First-principles data

Calculations on W on the Si site in 4H-silicon carbide (4H polytype, quasi-cubic Si site, charge q = 0, spin moment 2 μB, defect density 1 × 10²⁰ cm⁻³, orientational average) with PBEsol (partly with r2SCAN force constants) + T-matrix and Boltzmann transport (remark: the same calculation in r2SCAN missed its lab check; leaves out scattering by the defect's spin or reorientation; from a small supercell, whose images affect the defect strongly) yield a drop in κ_lat at room temperature of 71 % and an additional thermal resistivity at room temperature of 5.6 m K/kW.